Calculated properties

r2SCAN gives MgY2Zn2Cd2 [P-1] (P-1 order with 29% unlike pairs) a density of 5.990 g/cm³, a mean distance to the nearest neighbour of 2.779 Å, a lattice constant a of 5.745 Å, a lattice constant b of 7.425 Å and a lattice constant c of 8.157 Å.
PBEsol gives ordered Cd0.6Zn0.4Te0.8Se0.2 [Cm] (at 1.5 GPa) a volume of 29.3 Å³ per atom.
rVV10 predicts that HfZr2VTe8 [P2/m] has a bulk modulus of 32 GPa.
HSE06 gives Co4Ni5Pt [Amm2] (+1.8% shear strain between [100] and [001]) a calculated band gap of 0.00 eV.
r2SCAN gives Ta2Co [I4/mcm] (-3% uniaxial strain along [110]) (remark: doubtful: the average over energy may be far from the value at the Fermi level itself, and can even change the other way) a density of states within about 0.2 eV of the Fermi level of 0.810 states/eV per atom.
PBEsol gives LiSbSe2 [R-3m] a formation energy of -0.65 eV per atom.
PBEsol gives Ir3Fe3Ni [Cmcm] a volume of 12.3 Å³ per atom.
mBEEF gives Mo3Cr2 [P4/mmm] a volume of 13.7 Å³ per atom.
LDA gives Sc2H2FBr3 [P3m1] (+2.25% shear strain between [11-20] and [0001]) a calculated smallest direct gap of 2.935 eV.
PBEsol gives Mg3Ag2P2S [P4/mmm] (at 4 GPa) a density of states within about 0.2 eV of the Fermi level of 0.383 states/eV per atom.
HISS predicts that GdZnSi [P-6m2] has a calculated band gap of 0.00 eV.
HSE06 gives MgZnSSe [Pm] (+0.8% biaxial strain in the (001) plane) a calculated band gap of 3.13 eV.
PBEsol+DMFT gives CsCl-type FeSi a largest lasting moment of a d shell in the paramagnet of 0.094 μB, a largest instantaneous moment of a d shell of 1.551 μB and a mass enhancement of the quasiparticles of 1.292.
r2SCAN predicts that PbCdF4 [P4/mmm] has a volume of 15.1 Å³ per atom.
PBEsol predicts that Si5S6 [C2/m] (-0.8% uniaxial strain along [100]) has a volume of 16.9 Å³ per atom.
TASK gives B3 BeSe a hole mass (harmonic mean over directions) of 0.380 m_e.
r2SCAN gives Ta6Pd7 [R-3m] a bulk modulus of 222 GPa.
PBEsol gives La2Sc2HfZrPt4 [C222] (+4.5% shear strain between [100] and [001]) a calculated band gap of 0.00 eV.
EAM (force field) predicts that FePtPdNi [I-4m2] has an elastic constant C44 of 93.03 GPa, a Poisson's ratio (Hill average) of 0.382, a longitudinal speed of sound in a polycrystal of 4.420 km/s, a transverse speed of sound in a polycrystal of 1.931 km/s and an elastic Debye temperature of 277.2 K.
PBEsol gives Ba2Au3Al4As [P-4m2] an elastic constant C33 of 101.6 GPa, an elastic constant C44 of 31.10 GPa, a Poisson's ratio (Hill average) of 0.332, a longitudinal speed of sound in a polycrystal of 3.747 km/s, a transverse speed of sound in a polycrystal of 1.879 km/s and an elastic Debye temperature of 223.6 K.
PBEsol+DMFT predicts that Ti4ReSe8 [C2/m] has a calculated band gap of 0.00 eV.
LDA predicts that C16H30Si2 [P-1] (at 0.5 GPa) has a calculated band gap of 3.62 eV.
r2SCAN predicts that Mn3Fe6Ni4Pt2 [P-1] has a magnetic moment of 2.09 μB per atom.
r²SCAN+rVV10 gives C5H6N2O5 [P-1] (-2.4% biaxial strain in the (001) plane) an electron effective mass of 3.65 electron masses.